a normal Si–N bond at the polar-face nitrided SiO₂/4H-SiC interfaces (1.6 Å into the amorphous SiO2 from interface 1, the Si face, (0001), of 4H-SiC against nitrided SiO2, total charge 0, reaction: Si-N + H2 → Si-H + H-N) was studied in HISS (remark: one path at one site in one model; may include a change elsewhere in the stack; not checked against measurements), where its forward reaction barrier equals 2.34 eV, its E_a,rev equals 1.56 eV and its reaction energy, ΔE equals 0.78 eV.
Within r2SCAN, a regular Hf-O bond near the boundary between an amorphous HfO₂ layer and its amorphous SiO₂ underlayer (model 2) (0.9 Å into the amorphous HfO2 from interface 1, total charge 0, reaction: among the atoms of Hf-O + H2, a step that breaks Hf-O and H-H and forms Hf-O, Hf-H, Hf-O and O-H) (remark: one path at one site in one model; a more direct path may be much lower; may include a change elsewhere in the stack; not checked against measurements) is found to have a forward reaction barrier of 0.63 eV.
near-interfacial oxygen vacancy in the SiO₂/Si(001) system (0.1 Å into the Si from interface 1, total charge 0, reaction: Si-Si + HCl → Si-Cl + H-Si) was studied in r2SCAN+rVV10 (remark: one path at one site in one model; not checked against measurements), where its forward reaction barrier equals 1.07 eV, its E_a,rev equals 0.78 eV and its reaction energy, ΔE equals 0.29 eV.
an As dangling bond (backed by one Al, one Ga and one In) near the interface of Al2O3 on As-terminated In0.5Ga0.5As(001) (1.0 Å into the In0.5Ga0.5As from interface 2, the lower As-terminated (001) face of In0.5Ga0.5As against Al2O3, total charge 0, reaction: As• + H2S → As-SH + H) was studied in r2SCAN (remark: one path at one site in one model; the released atom ends up bonded, not free; an end point may not be fully relaxed; more than one step, with one saddle converged; the path dips below its start; HSE06 and r2SCAN have different tops; not checked against measurements), where its forward reaction barrier equals 0.48 eV.
Within r2SCAN, an O vacancy near the interface of Al2SiO5 on GaN(0001) (3.0 Å into the amorphous Al2SiO5 from interface 1, the Ga face, (0001), of GaN against Al2SiO5, total charge +1, reaction: H in the O vacancy → the vacancy + H on a nearby anion) (remark: one path at one site in one model; not checked against measurements) is found to have a forward reaction barrier of 1.99 eV.
Within r2SCAN, V_O near the SiO₂/GaN(11̄00) interface (0.7 Å into the amorphous SiO2 from interface 1, total charge +2, reaction: H in the O vacancy + H on a nearby anion → the vacancy + H2) (remark: one path at one site in one model; the H2 is bound to the site; not checked against measurements) is found to have a forward reaction barrier of 0.47 eV, an E_a,rev of 0.69 eV and a reaction energy, ΔE of -0.22 eV.
Within r2SCAN+rVV10, a Ge dangling bond backed by two Si and one Ge near the interface of SiO₂ on relaxed Si₀.₅Ge₀.₅(001) (1.4 Å into the Si0.5Ge0.5 from interface 1, total charge 0, reaction: Ge-Cl + H2O → Ge-OH + HCl) (remark: one path at one site in one model; an end point may not be fully relaxed; more than one step, with one saddle converged; not checked against measurements) is found to have a forward reaction barrier of 0.85 eV.
Within r2SCAN+rVV10, a Si dangling bond (backed by three Si, a centre of the Pb family) near the interface of SiO₂ on strained Si₀.₇₅Ge₀.₂₅(110), lattice-matched in-plane to Si (0.9 Å into the Si0.75Ge0.25 from interface 1, total charge 0, reaction: Si-H + H′2 → Si-H′ + HH′) (remark: one path at one site in one model; the same calculation in HSE06 missed its lab check) is found to have a forward reaction barrier of 2.61 eV, an E_a,rev of 2.59 eV and a reaction energy, ΔE of 0.02 eV.
an O dangling bond (backed by one Al and one H) near the interface of amorphous Al2O3 on monolayer WSe2 (0.9 Å into the amorphous Al2O3 from interface 2, total charge 0, reaction: O-H → bare O + H on a nearby anion) was studied in RPBE (remark: one path at one site in one model; not checked against measurements), where its forward reaction barrier equals 0.90 eV, its E_a,rev equals 0.04 eV and its reaction energy, ΔE equals 0.86 eV.
Within HSE06, a near-interface V_N in a pseudomorphic Al₀.₂₅Ga₀.₇₅N/GaN(0001) heterostructure (1.6 Å into the GaN from interface 1, the Ga face, (0001), of GaN against Al0.25Ga0.75N, total charge +2, reaction: H in the N vacancy → the vacancy + H on a nearby anion) (remark: one path at one site in one model; an end point may not be fully relaxed; not checked against measurements) is found to have a forward reaction barrier of 2.34 eV, an E_a,rev of 0.99 eV and a reaction energy, ΔE of 1.35 eV.
Within r2SCAN+rVV10, a threefold-coordinated Si atom with one dangling bond and three C neighbours, near the interface between Al₂O₃ and 4H-SiC(0001) (0.8 Å into the 4H-SiC from interface 1, the Si face, (0001), of 4H-SiC against Al2O3, total charge 0, reaction: Si• + HCl → Si-Cl + H) (remark: one path at one site in one model; the start was held apart, and is no minimum; a doubtful saddle; no saddle lies above both ends; not checked against measurements) is found to have a forward reaction barrier of 0.00 eV.
Si dangling bond back-bonded to two Si and one O near the Al₂O₃/Si(001) interface (0.6 Å into the Si from interface 2, the lower (001) face of Si against Al2O3, total charge 0, reaction: Si-H + HF → Si-F + H2) was studied in r2SCAN (remark: one path at one site in one model; not checked against measurements), where its forward reaction barrier equals 0.46 eV, its E_a,rev equals 1.65 eV and its reaction energy, ΔE equals -1.18 eV.
a Si DB backed by three Si atoms near the Si(001)/HfSiO₄ interface (0.6 Å into the Si from interface 1, the upper (001) face of Si against HfSiO4, total charge 0, reaction: Si-H → bare Si + H on a nearby anion) was studied in HISS (remark: one path at one site in one model; the same calculation in HSE06 missed its lab check), where its forward reaction barrier equals 2.15 eV, its E_a,rev equals 0.13 eV and its reaction energy, ΔE equals 2.02 eV.
Within HSE06, an O vacancy near the interface of amorphous Hf0.5Zr0.5O2 on amorphous SiO2 (1.2 Å into the amorphous Hf0.5Zr0.5O2 from interface 1, total charge 0, reaction: the O vacancy + H2 → 2 H on its cations) (remark: one path at one site in one model; may include a change elsewhere in the stack; the start differs between HSE06 and r2SCAN; not checked against measurements) is found to have a forward reaction barrier of 0.47 eV and a reaction energy, ΔE of -1.50 eV.
Within RPBE, a regular Si-O bond near the interface of SiO2 on relaxed Si0.25Ge0.75(001) (2.1 Å into the amorphous SiO2 from interface 1, total charge 0, reaction: among the atoms of Si-O + H2, a step that breaks Si-O and H-H and forms Si-H and O-H) (remark: one path at one site in one model; a more direct path may be much lower; not checked against measurements) is found to have a forward reaction barrier of 3.04 eV and an E_a,rev of 1.23 eV.